Simulation summary

* [Zr(C3H2O4)2(OH)(H2O)2]⁻ in aqueous solution, pentagonal bipyramidal, singlet, ligand bound by 4 carboxyl O; ligand, in any protonation state: malonate: B3LYP-D4/C-PCM with 12 explicit outer waters average Zr–O(carboxyl) bond length 2.154 Å, mean Zr–O(hydroxido) bond length 2.020 Å, average Zr–O distance to the coordinated water molecules 2.270 Å, number of H-bonds donated by the solute to the outer waters 4, number of hydrogen bonds accepted from outer-sphere water molecules 8